Computed values

| compound | symmetry | case | method | remark | result | experiment |
|---|---|---|---|---|---|---|
| KBaCuO3 | Pbca | - | r2SCAN+U | - | magnetic moment per atom 0.0 μ_B/atom | - |
| rhombohedral InSbS3 | R3m | - | r2SCAN+rVV10 | - | wavenumber of the lowest optical phonon at the Γ point 50 cm^-1; top of the phonon spectrum at Γ with the LO–TO correction applied 295 cm^-1; mean infrared-active phonon frequency 102 cm^-1 | - |
| hexagonal TaMoN2 | P-6m2 | (20-21) surface | r2SCAN | - | surface energy σ 1.9 J m-2 | - |
| rhombohedral Ti2W3Al | R-3m | - | r2SCAN | - | ρ_calc 11.12 g/cm^3; ΔE vs. competing phases 232 meV/atom; cohesive energy per atom 6.12 eV per atom; density of states at the Fermi level 1.01 per eV per atom | - |
| BaPo | Fm-3m | temperature: 300 | r2SCAN | - | largest eigenvalue of κ_lat (r2SCAN, phonon BTE, T = 300 K) 5.59 W/m·K; r2SCAN-BTE orientationally averaged lattice thermal conductivity at room temperature in the isotopically pure limit 5.60 W/m·K; τ_4ph⁻¹/τ_tot⁻¹ for heat-carrying modes (r2SCAN-BTE, T = 300 K) 18.6 %; Λ at κ_cum/κ_L = 0.5 (r2SCAN phonon BTE, 300 K) 31.1 nm; lattice thermal conductivity along the a axis at room temperature from the Boltzmann transport equation with r2SCAN 5.59 W/m·K; lattice thermal conductivity along the b axis at room temperature (BTE, r2SCAN) 5.59 W/m·K | - |
| hexagonal SrAg4Au | P-6m2 | (10-10) surface | PBEsol | - | surface energy σ 0.9 J m-2 | - |
| orthorhombic CaV2O6 | Pmn21 | start: r²SCAN, carriers: electrons | G0W0@r2SCAN, with spin-orbit coupling where it matters, at 300 K | - | electron DOS effective mass (G0W0) 2.74 m0 | - |
| tetragonal Mg3NiO4 | I4/mmm | - | r2SCAN+U+rVV10 | - | E_f -2.6 eV per atom | - |
| LiTi6C5O2 | R-3m | - | PBEsol | - | phonon-limited resistivity along the most conductive direction at room temperature 18.58 μΩ cm; resistivity anisotropy ρ_max/ρ_min 42.80; phonon-limited electrical resistivity at 77 K from the Ziman formula 1.06 μΩ cm; relative temperature coefficient of the electron-phonon resistivity, d(ln ρ)/dT, at room temperature 0.541 % per K; Drude transport lifetime τ_tr at room temperature 20.0 fs; ħω_p (PBEsol) 2.98 eV | - |
| trirutile Ta2VO6 | - | gap: HSE06, wavelength: 193, period: 100, width: 30, height: 150 | an index that was given by hand | with an index that was given by hand | extinction ratio of the wire grid at 193 nm 45.0 dB; transmission of the wire grid at 193 nm 28 %; refractive index n of the film at 193 nm 2.18; extinction coefficient k of the film at 193 nm 1.12 | - |
| trigonal AgGaP2Se6 | P-31c | - | HSE06+D3 | - | theoretical minimum vertical gap between the valence and conduction bands 1.44 eV; ρ_calc 5.32 g/cm^3; ΔE vs. competing phases -20 meV/atom | AgGaP2Se6 (α, orthorhombic, Pbca): band gap = 2.6 eV; AgGaP2Se6 (β, trigonal): density = 5.05 g/cm³ (calculated from lattice parameters, X-ray density) |
| trigonal Co5Te8 | P-3m1 | (10-10) surface | r2SCAN | - | surface energy σ 0.7 J m-2 | - |
| rhombohedral Y8Ir13Cu3 | R-3m | - | r2SCAN | - | atomic volume 18 Å3/atom | - |
| orthorhombic AcBiO4 | Cmcm | - | HSE06 | - | theoretical minimum vertical gap between the valence and conduction bands 1.38 eV; ρ_calc 8.67 g/cm^3 | - |
| orthorhombic Mg(XeF2)2(BF4)2 | Fdd2 | - | r2SCAN+rVV10 | - | magnetic moment per atom 0.0 μ_B/atom | - |
| TbReCo | Cmcm | (112) surface | r2SCAN | - | work function 3.2 eV | - |
| cubic ordered Hf0.5Ti0.5Ru | Fm-3m | - | r2SCAN | - | K_0 217 GPa | - |
| cubic MnPt3O4 | Pm-3n | - | r2SCAN+U | - | K_0 217 GPa | - |
| rhombohedral Y3Zr9Pt9Au3Sb16 | R3 | - | r2SCAN | - | G-modulus 50 GPa; Young modulus 131 GPa | - |
| monoclinic Bi3FeMo2O12 | - | - | r2SCAN+U, with HSE06's ε∞ | - | top of the phonon spectrum at Γ with the LO–TO correction applied 909 cm^-1 | - |
| cubic Na2CN2 | Pa-3 | - | r2SCAN | - | E_f -0.5 eV per atom | - |
| monoclinic Ba6Y17InO32 | Pm | - | r2SCAN+rVV10 | - | magnetic moment per atom 0.0 μ_B/atom | - |
| cubic Si(CN2)2 | Pn-3m | - | BSE on r2SCAN | - | linear dichroism at the C 1s absorption edge 0.00 Mb; Bethe-Salpeter exciton binding energy E_b of the first C 1s absorption peak 4.9 eV | - |
| rhombohedral KYHf2N4 | R-3m | (0001) surface | r2SCAN | may be polar | surface energy σ 1.9 J m-2 | - |